[DFT (PBEsol)] PuPd2Si2 (I4/mmm, #139), biaxially strained by +0.8% in the (110) plane: V/N = 16.7 A^3/atom